Compound	Space group	System	Theory	Remark	Result	experiment
TaNb2MoS8	Pmm2	neutral Nb interstitial, 24-atom cell, from the pure elements	OFR2	doubtful: it includes the strain energy of another functional's geometry	formation energy -2.27 eV	-
Ti5NbAl6	Immm	(001) surface, 5.9 Å film	rev-vdW-DF2	doubtful: it includes the strain energy of another functional's geometry	surface energy 1.86 J/m2	-
Ag₂Al₂Ba	I4/mmm	(100) facet, 6.7 Å film	DFT (r2SCAN)	-	surface energy 0.75 J/m2	-
NbO₄Ru	P-42₁m	(100) facet, 9.6 Å film	DFT (r2SCAN)	-	work function 6.31 eV	-
Ag2TlAsS4	I222	(010) surface, 13.6 Å film	SCAN+rVV10	doubtful: it includes the strain energy of another functional's geometry	surface energy 0.29 J/m2	-
InS₃Sc	-	zirconium incorporated on the scandium sublattice in a sheet, 1 in 4	hybrid DFT (HSE06)	doubtful	work function 4.45 eV	-
Ga₃NbTi₄	I4/mcm	-	DFT (r2SCAN)	-	net magnetic moment 0.33 μB/atom	-
AlSiP3	Pnma	(001) surface, 6.1 Å film	hybrid DFT (HSE06)	-	mean distance to the nearest neighbour 2.263 Å; distance between the film's outermost nuclei 4.858 Å; shortest distance between two atoms 2.185 Å	-
SbS	P-3m1	neutral S-on-Sb antisite (site 3 of 3), 36-atom cell	DFT (LDA)	-	calculated gap between filled and empty levels 0.000 eV	-
MgNi₂Si₂Y	P-3m1	(11-20) facet, 8.1 Å film	MGGAC	-	density of states within about 0.2 eV of the Fermi level 0.584 states/eV per atom	-
CrB-type BTa	-	niobium incorporated on the tantalum sublattice, 25% Nb	DFT (PBEsol)	-	density of states within about 0.4 eV of the Fermi level 0.222 states/eV per atom	-
In5P4As	C2/m	-	DFT (r2SCAN)	-	lattice constant a 6.760 Å; lattice constant b 3.903 Å; lattice constant c 16.21 Å	-
Co₂Ni₂Pd	I4/mmm	-	PBEsol+DMFT	-	largest lasting moment of a d shell in the paramagnet 1.402 μB; largest instantaneous moment of a d shell 1.800 μB; mass enhancement of the quasiparticles 3.308	-
MnO₄Se	Cmcm	-	DFT (r2SCAN)	-	density 4.169 g/cm³; mean distance to the nearest neighbour 1.727 Å; lattice constant a 5.573 Å; lattice constant b 8.351 Å; lattice constant c 6.774 Å; mean distance from Se to its 4 nearest neighbours 1.659 Å	density 4.175 g/cm³ (α, NiSO4 type, X-ray density)
CaRhPtGa2	P4/nmm	(100) surface, 8.5 Å film	hybrid DFT (HSE06)	-	density of states within about 0.2 eV of the Fermi level 0.271 states/eV per atom	-
ordered In₀.₅Ga₀.₅S	I4/mcm	mercury incorporated on the gallium sublattice, 1 in 8	DFT (r2SCAN)	-	density of states within about 0.4 eV of the Fermi level 0.191 states/eV per atom	-